Computed values

Ag16 Ca7 Cd1 Te16 (space group P-3m1, trigonal)
functional: HSEsol
volume: 26.4 Å³ per atom

As1 Ba1 F1 Zn1 (space group P4/nmm, tetragonal)
functional: DFT-HSE06
calculated least direct gap: 1.00 eV
calculated band gap with spin-orbit coupling: 0.88 eV